| formula | system | functional | remark | result |
|---|---|---|---|---|
| clean Si(001) 2×1 | reaction SiH3CH3(g) → SiH2CH3* + H* (dissociative adsorption; SiH2CH3 goes to the Ge atom and H to the Si atom) at the two atoms of one dimer (bare Si and bare Ge), lateral cell area of 2.36 nm² | rev-vdW-DF2//r2SCAN+rVV10 | r2SCAN+rVV10 missed its lab check on barriers | activation barrier from the adsorbed state 0.51 eV; TS energy vs. separated reactants -0.08 eV; reverse reaction barrier 1.68 eV; max(Ej − Ei) over all states i and later states j of the reaction path 0.51 eV |
| dried amorphous SiO2, with strained, exposed Si and 1.4 free OH per nm² | reaction PCl3 → PCl2* + Cl* (opening one of the surface's Si-O bonds), 1.45 nm² cell | ωB97M-V//r2SCAN+rVV10 | r2SCAN+rVV10 missed its lab check on barriers; one patch of a glass that a learned potential made; the slab has a lower form | Ea from the adsorbed state 0.64 eV; apparent activation energy relative to the separated reactants -0.03 eV |
| pristine (100) surface of TiN | reaction Et2S → C4H9S* + H* (by C-H scission, on the surface's metal atoms; Et2S = diethyl sulfide), slab cell with a surface area of 1.16 nm² | optB88-vdW//r2SCAN+rVV10 | r2SCAN+rVV10 missed its lab check on barriers | Ea from the adsorbed state 1.67 eV; apparent activation energy relative to the separated reactants 0.60 eV |
| amorphous HfO₂ with 6.7×10¹⁴ OH/cm² | reaction O-H* + MoCl5 → O-MoCl4* + HCl at a full inhibitor layer of aniline (bound by aniline + OH* → C6H6N* + H2O; 4.2 per nm²), slab cell with a surface area of 1.19 nm² | optB88-vdW//r2SCAN+rVV10 | not checked against measurements; one patch of a glass that a learned potential made; the adsorbed precursor is ionized, so this holds only at about one per cell | Ea from the adsorbed state 2.72 eV |
| amorphous Al₂O₃ with 7.2×10¹⁴ OH/cm² | reaction CF3COOH → O2CCF3* + H*, slab cell with a surface area of 1.11 nm² | r2SCAN+rVV10 | this method missed its lab check on barriers; one patch of a glass that a learned potential made; other bonds change too; the slab has a lower form | Ea from the adsorbed state 0.07 eV; apparent activation energy relative to the separated reactants -1.34 eV |
| bare Pt(111) | reaction Mo(MeCp)(CO)2(NO) → C8H6MoNO3* + H* (by C-H scission; Mo(MeCp)(CO)2(NO) = dicarbonyl(methylcyclopentadienyl)(nitrosyl)molybdenum), 1.07 nm² cell | rev-vdW-DF2//r2SCAN+rVV10 | r2SCAN+rVV10 missed its lab check on barriers; its electronic state is in doubt | Ea from the adsorbed state 0.82 eV; apparent activation energy relative to the separated reactants -1.89 eV |
| fluorinated wurtzite ZnO(10-10), with 11.9 F per nm² | ligand transfer F* + NbCl5 → Cl* + NbFCl4, which hands Cl to a top Zn atom (originally bonded to 4 F and 1 O), 1.34 nm² cell | HSE06-D3(BJ)//r2SCAN+rVV10 | r2SCAN+rVV10 missed its lab check on barriers; a higher saddle may lie on the way; a ligand has nearly transferred in the adsorbed state; a lower path may exist; much of the barrier may be the way back from a partly reacted state; the surface is metastable, as it has a lower form | intrinsic activation energy (relative to the adsorbed reactant) 0.21 eV |
| H/Ge(110) surface, H-covered everywhere but the reaction site | reaction SiH2CH3* → SiH* + CH4(g) (elimination from an adsorbed fragment; the group's CH3 leaves with one of its own H atoms) at two bonded surface atoms (Ge-SiH2CH3 and Ge-H), lateral cell area of 1.36 nm² | ωB97M-V//r2SCAN+rVV10 | not checked against measurements | activation energy from the start of the reaction path 2.95 eV; backward barrier from the adsorbed products 1.07 eV |